crystal, symmetry, system, experiment, method, result
FeV3Ti2, "R-3m, #166", -, -, LDA, DOS near EF (about ±0.4 eV) 1.107 states/eV per atom
SnNi2O4, "Fd-3m, #227", -, -, PBEsol+DMFT, computed energy band gap 2.31 eV
AgLa2Si, "P21/m, #11", "(010) slab, 4.4 Å film", -, mBEEF, E_vac − EF 2.58 eV
NiPtMo6, "P4/mmm, #123", "substitutional vanadium on the Mo site (next to 8 Mo and 4 Ni), 1 in 24", -, SG4, DOS near EF (about ±0.4 eV) 0.943 states/eV per atom
Nb3In, Pm-3n, "Ni substituting for In, 1 in 8", -, r²SCAN+rVV10, ΔE_sub 0.34 eV
Fr2CdTe2, Ibam, -, -, HSE06, unit-cell parameter a 8.142 Å; b lattice parameter 15.73 Å; c-axis lattice parameter 7.551 Å
NiRh3B2, "C2/m, #12", "neutral V(Ni), 36-atom cell", -, HSE06, DOS near EF (about ±0.4 eV) 0.420 states/eV per atom
monoclinic HfO2, -, "(110) slab, 10.8 Å film", "bulk HfO2 (monoclinic, P21/c): band gap 5.8 eV", r²SCAN+D3(BJ), computed energy band gap 4.41 eV